First-principles data

amorphous SiO2 with 4.1 × 10¹⁴ F atoms/cm², reaction RuO4 → RuO4 (which only trades O with the surface, and is left with no bond to it), 1.45 nm² surface unit cell
functional: HSE06-D3(BJ)//r²SCAN+rVV10
remark: r2SCAN+rVV10 missed its lab check on barriers; one patch of a glass that a learned potential made; the slab has a lower form
activation barrier from the adsorbed state: 2.67 eV
transition-state energy relative to the separated reactants: 2.06 eV

chlorine-covered silicon (110) surface, reaction H(g) + Cl* → HCl(g) (abstraction by a radical) at a surface Si atom, surface cell area 1.25 nm²
functional: RPBE//r²SCAN+rVV10
remark: r2SCAN+rVV10 missed its lab check on barriers; includes the strain of a crowded layer
activation energy from the adsorbed state: 0.15 eV
transition-state energy relative to the separated reactants: 0.23 eV
barrier for the back reaction of the adsorbed products: 1.61 eV
effective energy barrier including the desorption step (largest climb from any state to any later state): 0.23 eV

otherwise clean Si(001)-2×1, with one Ge atom in the nearest like top site that isn't bonded to the site, reaction SiH2* → SiH* + H* (decomposition of an adsorbed fragment; the group's H moves to a surface Si atom that is two bonds from its site) bridging the two atoms of one dimer (Si and Si), 2.36 nm² cell
functional: r²SCAN+rVV10
remark: this method missed its lab check on barriers; the path was followed in a higher electronic state
reaction barrier: 1.09 eV
activation energy of the reverse reaction: 1.02 eV

Rh(111) with a terrace F density of 9.1 per nm², etch step *RhF3 + *F → RhF4(g) (the Rh is an adatom, and takes F from the terrace), surface unit cell of 0.99 nm²
functional: rev-vdW-DF2//r²SCAN+rVV10
remark: not checked against measurements; its electronic state is in doubt; r2SCAN+rVV10's magnetism here may be an artefact
activation energy Ea: 0.14 eV
ETS − E_products(ads): 0.79 eV

β-Si3N4(0001) with 6.0 NH2 and 6.0 NH per nm², etch step (*N)2(*NH)SiH + HF(g) → (*N)2(*NH)SiF + H2(g) (HF replacing H), 1.50 nm² cell
functional: HSE06-D3(BJ)//r²SCAN+rVV10
remark: r2SCAN+rVV10 missed its lab check on barriers
activation energy from the adsorbed state: 1.69 eV
transition-state energy relative to the separated reactants: 1.15 eV
transition-state energy relative to the adsorbed products: 2.65 eV

α-AlF3(01-12) at the pentacoordinated surface site, ligand transfer F* + SiCl4 → Cl* + SiFCl3, which hands Cl to a top Al atom (originally bonded to 5 F), surface unit cell of 1.92 nm²
functional: ωB97M-V//r²SCAN+rVV10
remark: r2SCAN+rVV10 missed its lab check on barriers
activation energy from the adsorbed state: 0.26 eV
transition-state energy relative to the separated reactants: -0.41 eV
ETS − E_products(ads): 0.23 eV

H-terminated Ge(100)-(2×1) (one H per dimer atom), etch step (*Ge)2GeF2 + HF(g) → (*Ge)GeF3 + *GeH (HF breaking the Ge-Ge back bond; once the site has reacted with 1 HF), 1.28 nm² supercell
functional: HSE06-D3(BJ)//r²SCAN+rVV10 with a ωB97M-V cluster correction
remark: r2SCAN+rVV10 missed its lab check on barriers
activation energy from the adsorbed state: 2.12 eV
transition-state energy relative to the separated reactants: 1.71 eV
reverse barrier height: 1.81 eV

aminated monoclinic HfO2(001), with 3.8 bridging NH2 and 3.8 bridging OH per nm², reaction N-H* + SiMe3(NMe2) → N-SiMe3* + HNMe2 (first ligand exchange), 1.06 nm² cell
functional: ωB97M-V//r²SCAN+rVV10
remark: r2SCAN+rVV10 missed its lab check on barriers
activation energy from the adsorbed state: 1.57 eV
transition-state energy relative to the separated reactants: 0.80 eV
barrier for the back reaction of the adsorbed products: 1.56 eV
effective energy barrier including the desorption step (largest climb from any state to any later state): 1.57 eV

a-Al2O3 with an OH site density of 7.2 sites/nm², reaction O-H* + Ru(EtCp)2 → O-Ru(EtCp)* + EtCpH (Ru(EtCp)2 = bis(ethylcyclopentadienyl)ruthenium) at a full inhibitor layer of acetylacetone (enol) (bound by Hacac + OH* → C5H7O2* + H2O; 3.6 per nm²), 1.11 nm² surface unit cell
functional: rev-vdW-DF2//r²SCAN+rVV10
remark: not checked against measurements; crowded by its periodic images; from a constrained structure, not a true saddle; one patch of a glass that a learned potential made; the slab has a lower form
activation barrier from the adsorbed state: 4.70 eV

AlN(0001), with NH2 on three in four of the top Al atoms and NH3 on the rest, etch step *Al + *NH2 + HI(g) → *Al-I + NH3(g) (HI turning NH2 into NH3), 1.00 nm² cell
functional: r²SCAN+rVV10
remark: not checked against measurements; a higher saddle may lie on the way; the polar slab has an unscreened field; the saddle covers only a later part of the step; the saddle may be that of another motion
activation energy barrier with the start of the path taken as zero: 0.40 eV
transition-state energy relative to the separated reactants: -0.03 eV

a-TiO2 with an OH site density of 4.1 sites/nm², reaction C5H7O2* + H2 → Hacac + H* at a full inhibitor layer of acetylacetone (enol) (bound by Hacac + OH* → C5H7O2* + H2O; 2.0 per nm²), 1.46 nm² surface unit cell
functional: r²SCAN+rVV10
remark: this method missed its lab check on layers' densities and losses; one patch of a glass that a learned potential made
activation barrier from the adsorbed state: 1.64 eV
transition-state energy relative to the separated reactants: 1.50 eV
ΔE, separated reactants → adsorbed products: 1.48 eV
net reaction energy with reactants and products at infinite separation: 2.29 eV
byproduct desorption energy, E_des: 0.81 eV